Computed values

formula  symmetry  functional  result
tetragonal SrMgC4 (strontium magnesium carbide)  P42/nnm  DFT-HSE06  HSE06 conduction-band complexity factor 0.9; me* (HSE06, lightest direction) 0.89 m₀; HSE06 electron effective mass along the heaviest direction 1.43 m₀; min[E_CB2(k) − E_CB1(k)] for k near the CBM (HSE06) 0.12 eV; assured electron Fermi-surface complexity factor Nv*K* at the HSE06 level 0.9; assured conduction-band density of states effective mass at the HSE06 level 0.96 m₀
spinel Ga2MgO4  -  DFT-HSE06  HSE06 conduction-band complexity factor 1; me* (HSE06, lightest direction) 0.31 m₀; HSE06 electron effective mass along the heaviest direction 0.31 m₀; min[E_CB2(k) − E_CB1(k)] for k near the CBM (HSE06) 2.89 eV; assured electron Fermi-surface complexity factor Nv*K* at the HSE06 level 1; assured conduction-band density of states effective mass at the HSE06 level 0.31 m₀
BeSiN2  Pmc21  DFT-HSE06  HSE06 conduction-band complexity factor 1.1; me* (HSE06, lightest direction) 0.43 m₀; HSE06 electron effective mass along the heaviest direction 0.46 m₀; min[E_CB2(k) − E_CB1(k)] for k near the CBM (HSE06) 0.04 eV; assured electron Fermi-surface complexity factor Nv*K* at the HSE06 level 1.1; assured conduction-band density of states effective mass at the HSE06 level 0.47 m₀
ilmenite-type SnMgO3  R-3  DFT-HSE06  HSE06 conduction-band complexity factor 1; me* (HSE06, lightest direction) 0.32 m₀; HSE06 electron effective mass along the heaviest direction 0.34 m₀; assured electron Fermi-surface complexity factor Nv*K* at the HSE06 level 1; assured conduction-band density of states effective mass at the HSE06 level 0.32 m₀; minimum vertical separation between the two lowest conduction bands near the CBM (HSE06, up to 5 eV) 3.38 eV
pyrite-type ZnO2  -  DFT-HSE06  HSE06 conduction-band complexity factor 12.2; me* (HSE06, lightest direction) 1.86 m₀; HSE06 electron effective mass along the heaviest direction 1.86 m₀; min[E_CB2(k) − E_CB1(k)] for k near the CBM (HSE06) 0.79 eV; assured electron Fermi-surface complexity factor Nv*K* at the HSE06 level 12.2; assured conduction-band density of states effective mass at the HSE06 level 9.85 m₀
zircon-type YAsO4  -  DFT-HSE06  HSE06 conduction-band complexity factor 1; me* (HSE06, lightest direction) 0.45 m₀; HSE06 electron effective mass along the heaviest direction 0.50 m₀; min[E_CB2(k) − E_CB1(k)] for k near the CBM (HSE06) 1.95 eV; assured electron Fermi-surface complexity factor Nv*K* at the HSE06 level 1; assured conduction-band density of states effective mass at the HSE06 level 0.47 m₀
Ba2MgSi2O7  P-421m  DFT-HSE06  HSE06 conduction-band complexity factor 1; me* (HSE06, lightest direction) 0.46 m₀; HSE06 electron effective mass along the heaviest direction 0.55 m₀; min[E_CB2(k) − E_CB1(k)] for k near the CBM (HSE06) 1.05 eV; assured electron Fermi-surface complexity factor Nv*K* at the HSE06 level 1; assured conduction-band density of states effective mass at the HSE06 level 0.48 m₀
Mg3Zn2O5  I4/mmm  DFT-HSE06  HSE06 conduction-band complexity factor 1; me* (HSE06, lightest direction) 0.33 m₀; HSE06 electron effective mass along the heaviest direction 0.40 m₀; min[E_CB2(k) − E_CB1(k)] for k near the CBM (HSE06) 2.23 eV; assured electron Fermi-surface complexity factor Nv*K* at the HSE06 level 1; assured conduction-band density of states effective mass at the HSE06 level 0.34 m₀